Computed values

Crystal  Theory  Distance to the nearest Mg atom (at its lowest site) [Å]  Height above the clean surface's outermost atom (at its lowest site) [Å]  Magnitude of its Hirshfeld spin moment (at its lowest site) [μB]
Rh_1 on Mg(0001)  r²SCAN+rVV10  2.42  1.41  0.00